Within r²SCAN, rhombohedral Cu2Au4GaSb (R-3m) is found to have a calculated band gap of 0.00 eV.

Within r²SCAN, BaCu4Se3 (Cmcm) is found to have a calculated band gap of 0.09 eV.

rhombohedral ZnSnF6 (R-3) was studied in HSE, where its calculated band gap equals 6.36 eV.

orthorhombic Pb2OsO5 (Immm) was studied in HSE, where its calculated band gap equals 0.00 eV.

Within HSE, Li3PaI2Cl6 (C2/m) is found to have a calculated band gap of 2.15 eV.

rhombohedral Ag7BiF12 (R-3) was studied in HSE, where its calculated band gap equals 0.00 eV.

monoclinic FeSbSe (P21/c) was studied in GW (G0W0 from r2SCAN), where its calculated band gap equals 0.78 eV.

Within HSE, cubic Ca6PdO8 (Fm-3m) is found to have a calculated band gap of 3.27 eV.